DFT results

DFT-HSE06 predicts that the zirconium silicide Zr3Si5 in P-62m has a frequency of the lowest Γ-point optical mode (negative values denote imaginary frequencies) of 111.2 cm⁻¹.

DFT-PBEsol predicts that the gold bismuth oxide AuBiO4 in I-4 has a frequency of the lowest Γ-point optical mode (negative values denote imaginary frequencies) of 119.6 cm⁻¹.

rVV10 predicts that gold monoiodide (AuI) in Cmme has a frequency of the lowest Γ-point optical mode (negative values denote imaginary frequencies) of 29.37 cm⁻¹.

DFT-r2SCAN gives MgWO4 in Cmcm a frequency of the lowest Γ-point optical mode (negative values denote imaginary frequencies) of 91.91 cm⁻¹, a directionally averaged lattice thermal conductivity κ_L at room temperature of 7.037 W/(m·K) and a κ_l,avg (300 K, no isotope scattering) of 7.104 W/(m·K).

DFT-HSE06 gives the cesium potassium osmium oxide CsKOsO4 in I-4 a frequency of the lowest Γ-point optical mode (negative values denote imaginary frequencies) of 57.07 cm⁻¹.

DFT-PBEsol gives SrV2O6 in C2/m (+2.4% biaxial strain in the (010) plane, other dimensions held) a frequency of the lowest Γ-point optical mode (negative values denote imaginary frequencies) of 74.71 cm⁻¹, an ε_∞ (isotropic average) of 4.724 and a direction-averaged n(0) of 2.173.

DFT-PBEsol gives Ga4AlPAs4 in R3m (-2.25% biaxial strain in the (0001) plane, other dimensions held) a frequency of the lowest Γ-point optical mode (negative values denote imaginary frequencies) of 43.81 cm⁻¹.

r2SCAN+rVV10 gives MnAsS4 in C2/m a frequency of the lowest Γ-point optical mode (negative values denote imaginary frequencies) of 130.5 cm⁻¹.

GFN1-xTB (tight binding) gives the lead germanide PbGe9 in I-4m2 a frequency of the lowest Γ-point optical mode (negative values denote imaginary frequencies) of 26.81 cm⁻¹.

PET-OMat-S (machine-learned potential) predicts that intermetallic CaYCuZn in F-43m has a frequency of the lowest Γ-point optical mode (negative values denote imaginary frequencies) of 75.91 cm⁻¹.

DFT-PBEsol predicts that α-zinc diphosphide (-2.25% strain applied along the [001] axis) has a frequency of the lowest Γ-point optical mode (negative values denote imaginary frequencies) of 57.62 cm⁻¹.

PET-OMat-S+D3(BJ) (machine-learned potential) predicts that the strontium magnesium phosphide SrMg5P4 in P-3m1 has a frequency of the lowest Γ-point optical mode (negative values denote imaginary frequencies) of 89.44 cm⁻¹, a directionally averaged lattice thermal conductivity κ_L at room temperature of 2.829 W/(m·K), an in-plane (⊥ c) lattice thermal conductivity at room temperature of 2.956 W/(m·K), a lattice thermal conductivity κ_L along c at room temperature of 2.575 W/(m·K) and a κ_l,avg (300 K, no isotope scattering) of 2.855 W/(m·K).